Calculated properties

- gas-phase reaction RhO(OH)⁻ → RhO + OH⁻: ωB97M-V//ωB97X-D3(BJ) (remark: not checked against measurements) ΔE of dissociation at 0 K 3.67 eV
- hexagonal Laves phase ScRu$_2$: RPBE (remark: not checked against measurements) total Fermi surface area, summed over both spins 30.0 Å⁻², average carrier speed at the Fermi level 3.13 ×10⁵ m/s, DOS at E$_F$ 1.18 states/(eV atom)
- wurtzite ZnO with Na on 16.7% of the cation sites and Ga on 16.7% of the cation sites, stress-free, one quasi-random Zn32Na8Ga8O48 cell: DFT (r2SCAN) (remark: not checked against measurements) clamped static relative permittivity perpendicular to the c axis 9.10, static dielectric constant parallel to c at constant strain, ε$_∥$^S 9.44
- H-covered Si(001)-2×1, reaction Si3H8(g) + H* → Si2H5* + SiH4(g) (exchange with a surface group; the molecule's Si atom gives one of its own H atoms to the leaving group, and takes the surface's) at a surface Ge atom next to Ge, 2.36 nm² cell: transition-state theory on ωB97M-V//r²SCAN+rVV10 (remark: not checked against measurements) common logarithm of the barrier-crossing frequency per free site, in s⁻¹, from the gas at 1 Torr and 400 °C -9.0, common logarithm of the barrier-crossing frequency per free site, in s⁻¹, from the gas at 1 Torr and 600 °C -6.7, common logarithm of the barrier-crossing frequency per free site, in s⁻¹, from the gas at 1 Torr and 800 °C -5.2, common logarithm of the barrier-crossing frequency per free site, in s⁻¹, from the gas at 1 Torr and 1000 °C -4.1, log10 k$_{ads}$→TS (k in s⁻¹) at 400 °C -1.3, log10 k$_{ads}$→TS (k in s⁻¹) at 600 °C 1.9